Calculated properties

Calculations on an isolated TiO2(101) slab of 6 cation layers cleaved from bulk anatase (I41/amd) (2×1 cell, bare, doped with 2 Lu for Ti and 1 O vacancy per 39 Å² cell, dopants in the second cation layer) with r2SCAN+rVV10 (remark: not checked against measurements; the k-mesh can miss a band edge; 4f levels left out) yield an E_vac − E_VBM at the surface closest to the dopants of 7.34 eV, an IE (face away from the dopants) of 7.69 eV, a χ (dopant-side surface) of 4.59 eV, an electron affinity χ on the far side of the film of 4.94 eV and a theoretical band gap (counting any surface states) of 2.75 eV. With one-shot HSE06 on r2SCAN+rVV10 orbitals and geometries, we obtain for an antipolar o-Hf0.5Zr0.5O2 (001) film (Pbca, freestanding, 6 cation layers thick) (indexed on a 10.0 × 5.2 × 5.1 Å cell, Hf and Zr in alternate planes, bare, doped with 1 Sr for Hf and 1 O vacancy per 53 Å² cell, dopants in the second cation layer) (remark: not checked against measurements; includes a lasting rearrangement of the host; the k-mesh can miss a band edge) an E_vac − E_VBM at the surface closest to the dopants of 9.19 eV, an IE (face away from the dopants) of 7.15 eV, a χ (dopant-side surface) of 4.76 eV, an electron affinity χ on the far side of the film of 2.72 eV and a theoretical band gap (counting any surface states) of 4.43 eV.